Calculated properties

Formula; Space group; System; Method; Remark; Result
aqueous conversion of [Sc(NO3)(OH)(H2O)4]⁺ (pentagonal bipyramidal, singlet, ligand bound by 2 O) to [Sc(NO3)(OH)(H2O)5]⁺ (capped trigonal prismatic, singlet, ligand bound by 1 O); -; "balanced by liquid water; ligand, in any protonation state: nitrate"; ωB97M-V/SMD//B3LYP-D4 with 12 explicit outer waters and a learned potential's vibrations; "not checked against measurements; unsure by about 10 kJ/mol"; standard Gibbs free energy change at 25 °C 13.0 kJ/mol
N1 V1; P6̄m2, hexagonal; Au-for-N substitution; RPBE on r²SCAN geometries; not checked against measurements; dissolution energy of Au with bulk Au and N₂ as reference states 10.65 eV
amorphous InGaZnO4 with 6.9 OH per nm²; -; loss peak (mostly the O-H stretch of hydrogen-bonded OH bonded to Ga and In) in the infrared difference spectrum (after less before, reacting groups only, field normal to the surface, 20 cm-1 line width) of the step O-H* + O-WF5* → (O)2WF4* + HF (earlier: WF6 binds at O-H and loses F as HF), 1.2 nm² cell; r²SCAN+rVV10; "not checked against measurements; one small patch, and a learned potential made the glass; the product may have lower forms"; IR band strength lost per cell, taken as that of one line with the same peak amplitude 15 km/mol
amorphous Ga-Zn-O with Ga:Zn = 1:5; -; "O atom (bonded to 4 Zn; 2.93 Å from the defect) at an O vacancy with one H 2.8 Å away (charge -1; as H on metal; the missing O was bonded to 1 Ga and 2 Zn; the metals nearest to the vacant site are Zn at 1.5 Å, Ga at 1.6 Å, Zn at 1.9 Å, Zn at 3.2 Å and Zn at 3.5 Å)"; HSE06 on r²SCAN geometries; "such values missed their lab check; a learned potential made the glass; metals trap two of the electrons, and in HSE06 such forms are almost never as stable as charge +1"; ¹⁷O quadrupolar coupling constant C_Q -0.91 MHz
Si-H bond cleavage of cluster Si(CH₃)₃-H (H-rich SiC or SiCO model) by HF₂⁻(aq); -; 3 further explicit waters, etchant at 1 mol/L, direct path with no adduct; LC-ωPBE-D3(BJ)/SMD//B3LYP-D4; this method missed its lab check; "maximum Gibbs energy rise from the reactants or any minimum to a later transition state at 25 °C 104.4 kJ/mol; decadic logarithm of the Eyring–Polanyi rate per bond in s⁻¹ at 25 °C with etchant at 1 mol dm⁻³ -5.5"
diffusion of the pair of substitutional Ti and a vacancy on Al sites along the Σ3 (112)[1-10] symmetric tilt grain boundary in L12 Al3Sc; -; -; r2SCAN meta-GGA; not checked against measurements; "migration barrier along [11̄0] 2.48 eV; migration barrier along [111̄] 2.31 eV"
gas-phase YCl₃ + SiCl₃ abstraction product complex before separation into YCl₂ and SiCl₄; -; doublet; r²SCAN-D4//ωB97X-D3(BJ); not checked against measurements; ΔH(298 K) relative to separated reactants -65.8 kJ/mol
non-polar orthorhombic (Pbcn) HfO₂ with uncompensated vacancies on 3.12% of the O sites; -; clamped to the polar phase's (001) plane at -2% biaxial strain, in its own lowest orientation, Hf32O62 cell; r2SCAN meta-GGA; not checked against measurements; computed energy band gap (counting any defect levels) 1.43 eV